Simulation summary

We ran transition-state theory on ωB97M-V//r²SCAN+rVV10 on butanethiol adsorbed on α-cristobalite SiO2(101) with 4.9 Si-H per nm² (1.63 nm² cell) (remark: not checked against measurements) and found that its 150 °C rate constant for desorption as the intact molecule, as log10(k/s⁻¹) is 12.3.
When bis(ethylbenzene)molybdenum adsorbed on a full inhibitor layer of butanal (bound by butanal → C4H7O* + ½ H2; 5.9 per nm²) on Mo(110) (clean surface) (slab cell with a surface area of 1.54 nm²) is calculated with transition-state theory on optB88-vdW//r²SCAN+rVV10 (remark: not checked against measurements; with estimated vibrations), the 150 °C rate constant for desorption as the intact molecule, as log10(k/s⁻¹) is 9.4, the 250 °C rate constant for desorption as the intact molecule, as log10(k/s⁻¹) is 11.2 and the 350 °C rate constant for desorption as the intact molecule, as log10(k/s⁻¹) is 12.3.
We ran transition-state theory on optB88-vdW//r²SCAN+rVV10 on tetrakis(dimethylamido)hafnium adsorbed on a full inhibitor layer of butylphosphonic acid (bound by BuPO3H2 + OH* → PC4H10O3* + H2O; 5.4 per nm²) on OH-terminated amorphous Al2O3 (7.2 OH nm⁻²) (slab cell with a surface area of 1.11 nm²) (remark: not checked against measurements; one patch of a glass that a learned potential made; the reference layer relaxed to a lower form; the slab has a lower form; with estimated vibrations) and found that its 150 °C rate constant for desorption as the intact molecule, as log10(k/s⁻¹) is 9.3, its 250 °C rate constant for desorption as the intact molecule, as log10(k/s⁻¹) is 11.2 and its 350 °C rate constant for desorption as the intact molecule, as log10(k/s⁻¹) is 12.4.
When (cyclopentadienyl)trimethoxohafnium adsorbed on a full inhibitor layer of acetic acid (bound by AcOH → C2H3O2* + ½ H2; 7.6 per nm²), less one molecule per cell, on Ru(0001) (clean surface) (slab cell with a surface area of 1.57 nm²) is calculated with transition-state theory on rev-vdW-DF2//r²SCAN+rVV10 (remark: not checked against measurements; with estimated vibrations), the 150 °C rate constant for desorption as the intact molecule, as log10(k/s⁻¹) is 12.0.
When tricarbonyl(trimethylenemethane)ruthenium adsorbed on a full inhibitor layer of acetylacetone (enol) (bound by Hacac + OH* → C5H7O2* + H2O; 3.3 per nm²), less one molecule per cell, on OH-terminated amorphous HfO2 (6.7 OH nm⁻²) (slab cell with a surface area of 1.19 nm²) is calculated with transition-state theory on ωB97M-V//r²SCAN+rVV10 (remark: not checked against measurements; one patch of a glass that a learned potential made; with estimated vibrations), the 150 °C rate constant for desorption as the intact molecule, as log10(k/s⁻¹) is 12.0.
When bis(ethylcyclopentadienyl)ruthenium adsorbed on a full inhibitor layer of acetylacetone (enol) (bound by Hacac → C5H7O2* + ½ H2; 3.4 per nm²) on bare TiN(100) surface (slab cell with a surface area of 1.78 nm²) is calculated with transition-state theory on r²SCAN+rVV10 (remark: not checked against measurements; its electronic state is in doubt; with estimated vibrations), the 150 °C rate constant for desorption as the intact molecule, as log10(k/s⁻¹) is 12.2.
When tetrakis(dimethylamido)zirconium adsorbed on a full inhibitor layer of (dimethylamino)trimethylsilane (bound by SiMe3(NMe2) + H* → SiC3H9* + C2H7N; 3.0 per nm²) on hydroxylated monoclinic ZrO2(-111), with 4.5 bridging OH per nm² (1.33 nm² cell) is calculated with transition-state theory on HSE06-D3(BJ)//r²SCAN+rVV10 (remark: not checked against measurements; with estimated vibrations), the 150 °C rate constant for desorption as the intact molecule, as log10(k/s⁻¹) is 10.8 and the 250 °C rate constant for desorption as the intact molecule, as log10(k/s⁻¹) is 12.4.
We ran transition-state theory on optB88-vdW//r²SCAN+rVV10 on butanethiol adsorbed on (2×1)-reconstructed Si0.5Ge0.5(100) with each dimer atom capped by one H (slab cell with a surface area of 1.22 nm²) (remark: not checked against measurements; one random arrangement of the alloy) and found that its 150 °C rate constant for desorption as the intact molecule, as log10(k/s⁻¹) is 11.8 and its 250 °C rate constant for desorption as the intact molecule, as log10(k/s⁻¹) is 12.7.
When methoxo(methyl)bis(methylcyclopentadienyl)hafnium adsorbed on a full inhibitor layer of pyridine (bound by pyridine → C5H4N* + ½ H2; 4.7 per nm²) on W(110) (clean surface) (slab cell with a surface area of 1.48 nm²) is calculated with transition-state theory on r²SCAN+rVV10 (remark: not checked against measurements; with estimated vibrations), the 150 °C rate constant for desorption as the intact molecule, as log10(k/s⁻¹) is 11.7.
When acetic acid adsorbed on Si(100)-(2×1), with one H on each dimer atom (1.18 nm² cell) is calculated with transition-state theory on optB88-vdW//r²SCAN+rVV10 (remark: not checked against measurements), the 150 °C rate constant for desorption as the intact molecule, as log10(k/s⁻¹) is 12.1 and the 250 °C rate constant for desorption as the intact molecule, as log10(k/s⁻¹) is 12.8.
We ran transition-state theory on rev-vdW-DF2//r²SCAN+rVV10 on RuO4 adsorbed on a full inhibitor layer of hexafluoroacetylacetone (enol) (bound by Hhfac + NH2* → C5HO2F6* + NH3; 1.7 per nm²) on a-Si3N4 slab terminated by NH2 (4.3 nm⁻²) and NH (4.3 nm⁻²) (slab cell with a surface area of 1.16 nm²) (remark: not checked against measurements; one patch of a glass that a learned potential made; the slab has a lower form; with estimated vibrations) and found that its 150 °C rate constant for desorption as the intact molecule, as log10(k/s⁻¹) is 12.5.
We ran transition-state theory on rev-vdW-DF2//r²SCAN+rVV10 on bis(ethylcyclopentadienyl)ruthenium adsorbed on a full inhibitor layer of acetylacetone (enol) (bound by Hacac → C5H7O2* + ½ H2; 2.7 per nm²) on Cu(111) (clean surface) (slab cell with a surface area of 1.48 nm²) (remark: not checked against measurements; with estimated vibrations) and found that its 150 °C rate constant for desorption as the intact molecule, as log10(k/s⁻¹) is 12.3.
We ran transition-state theory on r²SCAN+rVV10 on GeH4 adsorbed on Ge(100)-(2×1), with one H on each dimer atom (1.28 nm² cell) (remark: not checked against measurements) and found that its 150 °C rate constant for desorption as the intact molecule, as log10(k/s⁻¹) is 12.8.
We ran transition-state theory on r²SCAN+rVV10 on bis(cyclopentadienyl)ruthenium adsorbed on SiC (4H polytype, (0001) surface, one H bound to each top Si) (slab cell with a surface area of 0.98 nm²) (remark: not checked against measurements; on the hexagonally stacked one of this polytype's two terraces) and found that its 150 °C rate constant for desorption as the intact molecule, as log10(k/s⁻¹) is 12.6.
When H2 adsorbed on a full inhibitor layer of (dimethylamino)trimethylsilane (bound by SiMe3(NMe2) + H* → SiC3H9* + C2H7N; 3.9 per nm²) on OH-terminated amorphous Ta2O5 (4.7 OH nm⁻²) (slab cell with a surface area of 1.27 nm²) is calculated with transition-state theory on ωB97M-V//r²SCAN+rVV10 (remark: r2SCAN+rVV10 missed its lab check on layers' densities and losses; one patch of a glass that a learned potential made; the slab has a lower form), the 150 °C rate constant for desorption as the intact molecule, as log10(k/s⁻¹) is 12.2, the 250 °C rate constant for desorption as the intact molecule, as log10(k/s⁻¹) is 12.2, the 350 °C rate constant for desorption as the intact molecule, as log10(k/s⁻¹) is 12.2 and the 450 °C rate constant for desorption as the intact molecule, as log10(k/s⁻¹) is 12.2.
When tetrakis(dimethylamido)hafnium adsorbed on a full inhibitor layer of (dimethylamino)trimethylsilane (bound by SiMe3(NMe2) + H* → SiC3H9* + C2H7N; 3.4 per nm²) on OH-terminated amorphous InGaZnO4 (6.9 OH nm⁻²) (slab cell with a surface area of 1.16 nm²) is calculated with transition-state theory on optB88-vdW//r²SCAN+rVV10 (remark: not checked against measurements; one patch of a glass that a learned potential made; the slab has a lower form; with estimated vibrations), the 150 °C rate constant for desorption as the intact molecule, as log10(k/s⁻¹) is 10.1, the 250 °C rate constant for desorption as the intact molecule, as log10(k/s⁻¹) is 11.9 and the 350 °C rate constant for desorption as the intact molecule, as log10(k/s⁻¹) is 13.0.